Computed values

Q: What does r²SCAN give for O-site Cl in amorphous Ga-Zn mixed oxide ([Ga]:[Zn] = 1:1) (O site originally coordinated by two Ga at 1.85 and 1.89 Å and one Zn at 1.97 Å) (remark: a learned potential made the glass; not checked against measurements; one site in one model)?
A: The Fermi level, counted upwards from the conduction band minimum, at which the ion takes two electrons and parts into a neutral O vacancy and a distant ion (charge +1) is 0.20 eV.

Task: estimate the HSE06 (relaxed in HSE06) result for F on O's site in amorphous InGaZnO4 (at an O site originally bonded to Ga at 1.86 Å, Zn at 1.97 Å, In at 2.21 Å) (remark: a learned potential made the glass; not checked against measurements; one site in one model; includes a lasting rearrangement of the glass).
Answer: Fermi level, counted upwards from the conduction band minimum, at which the ion takes two electrons and parts into a neutral O vacancy and a distant ion (charge +1) 0.57 eV

Task: estimate the HISS result for chlorine substituting for oxygen in amorphous Ga<sub>2</sub>O<sub>3</sub> (O site originally coordinated by three Ga atoms at 1.81, 1.87 and 1.92 Å) (remark: a learned potential made the glass; not checked against measurements; one site in one model).
Answer: Fermi level, counted upwards from the conduction band minimum, at which the ion takes two electrons and parts into a neutral O vacancy and a distant ion (charge +1) -0.97 eV